Simulation summary

F_i near the a-Al₂O₃/a-InGaZnO₄ interface, within amorphous Al₂O₃, 0.2 Å off interface 1, attached to 2 Al in charge state q = +1, to 3 Al in charge state q = -1
functional: TASK
remark: one site in one model; shallow levels aren't counted
most stable charge state over the full EF range of the a-InGaZnO₄ bandgap: -1 e